Q: What does LDA give for tetragonal In2SnPb (space group I-4m2, no. 119)?
A: The electronic DOS in a window of about ±0.2 eV centered on the Fermi energy is 0.518 states/eV per atom.

Q: What does r2SCAN+rVV10 give for tetragonal Ba2MnO2Cl2 (space group I4/mmm, no. 139) (cell parameters taken from Sr2MnO2Cl2)?
A: The electronic DOS in a window of about ±0.2 eV centered on the Fermi energy is 0.087 states/eV per atom, the spin polarization near the Fermi level is -12.16 % and the largest single-site spin moment (m_max) is 4.184 μ_B.

Task: estimate the MS0 result for cubic MgHfIrAl (space group F-43m, no. 216) (cell parameters taken from MgHfIrGa).
Answer: electronic DOS in a window of about ±0.2 eV centered on the Fermi energy 0.185 states/eV per atom and average electron speed at the Fermi level 3.131 10⁵ m/s

Task: estimate the r²SCAN result for MoP (space group Cmcm).
Answer: electronic DOS in a window of about ±0.2 eV centered on the Fermi energy 0.565 states/eV per atom and average electron speed at the Fermi level 5.244 10⁵ m/s